1. Al3B2N5 (R3m, rhombohedral): r2SCAN calculated largest eigenvalue gap in the neighborhood of the Fermi level 3.665 eV, calculated occupied-unoccupied gap 3.665 eV
2. GeSi11 (C222, orthorhombic), neutral silicon vacancy (site 3 of 5), 24-atom cell: HSE06 calculated occupied-unoccupied gap 0.000 eV
3. AgPd3Se6 (R3, rhombohedral), tellurium substituting for selenium (site 1 of 2), 1 in 24: HSE06 (remark: doubtful) N(E) within ~0.4 eV of E_F 0.334 states/eV per atom
4. La4CaN4(101) (I4/m, tetragonal), 8.9 Å film: LDA E_vac − E_F 2.52 eV
5. Ir5Mo4V (P4/mmm, tetragonal): r2SCAN+SOC (remark: doubtful: it includes the strain energy of another functional's geometry) E_f -0.36 eV atom⁻¹
6. Pd3V2(110) (Cmcm, orthorhombic), 8.9 Å film: SevenNet-l3i5 (machine-learned potential) E_surf 1.59 J m⁻²
7. AlZn2Ag4 (Cmmm, orthorhombic), neutral zinc vacancy, 28-atom cell: r2SCAN average outward displacement of the defect's nearest neighbors -0.069 Å, displacement d_max of the most displaced host atom 0.150 Å
8. Pt3U(0001) (P63/mmc, hexagonal), 9.9 Å film: SevenNet-0 (machine-learned potential) E_surf 0.71 J m⁻²
9. Sc2GeO5 (C2/c, monoclinic), neutral oxygen vacancy (site 5 of 8), 48-atom cell, from the pure elements: OFR2 (remark: doubtful: it includes the strain energy of another functional's geometry) formation enthalpy 4.23 eV
10. AlZn3Zr4(110) (P4/mmm, tetragonal), 6.5 Å film: LDA E_vac − E_F 4.06 eV
11. Ir2Ti2Y (I4/mmm, tetragonal): SevenNet-l3i5 (machine-learned potential) (remark: doubtful: it relaxed to a cell whose proportions differ from the given one's by over 8%) volume per atom 19.6 Å³/atom
12. In6P2As3Sb (P-4m2, tetragonal), neutral antimony-on-arsenic antisite (site 2 of 2), 24-atom cell, from the pure elements: HSE06 (remark: doubtful: it includes the strain energy of another functional's geometry) formation enthalpy 0.50 eV
13. Ir2CeB2C (I4/mmm, tetragonal): SG4 N(E) within ~0.4 eV of E_F 1.100 states/eV per atom
14. TlCdN3O6 (R3, rhombohedral), selenium substituting for oxygen (site 1 of 2), 16.7% Se: r2SCAN+SOC calculated largest eigenvalue gap in the neighborhood of the Fermi level 1.185 eV, calculated occupied-unoccupied gap 1.185 eV
15. Pd3Co3Fe(010) (Imm2, orthorhombic), 3.5 Å film: HSE06 (remark: doubtful) E_vac − E_F 4.47 eV
16. YSc2Pd4Zn (R-3m), (11-20) surface, 9.1 Å film: PBEsol E_surf 1.26 J m⁻²
17. BaAuGa2 (Cmcm), (001) surface, 10.8 Å film: r2SCAN+SOC (remark: doubtful: it includes the strain energy of another functional's geometry) E_surf 0.75 J m⁻²
18. CoCuIn3 (P3m1), (11-20) surface, 6.6 Å film: PBEsol E_surf 1.05 J m⁻²
19. CuSc2Ge2 (C2/m, monoclinic): HISS N(E) within ~0.4 eV of E_F 0.416 states/eV per atom
20. ordered MoGe0.75Si1.25 (P4mm, tetragonal), neutral molybdenum-on-germanium antisite (site 3 of 3), 48-atom cell: r2SCAN average outward displacement of the defect's nearest neighbors 0.011 Å, displacement d_max of the most displaced host atom 0.041 Å
21. NiPt3Y2Ge4 (C222, orthorhombic), lanthanum substituting for yttrium, 1 in 6: optB88-vdW (remark: doubtful: the cell isn't fully relaxed) substitutional energy -0.25 eV
22. Cs2AgAs (Cmcm), neutral Cs vacancy, 32-atom cell, from the pure elements: PBEsol (remark: doubtful) formation enthalpy 1.26 eV
23. SnHf2Pb3O9 (P3m1, trigonal), gold substituting for lead (site 3 of 3), 1 in 9: WC (remark: doubtful: it includes the strain energy of another functional's geometry) substitutional energy 4.30 eV
24. body-centered cubic vanadium(001), 10.4 Å film: PBEsol ⟨d_NN⟩ 2.509 Å, height difference between the highest and lowest nuclei in the film 8.575 Å, shortest nearest-neighbor distance 2.465 Å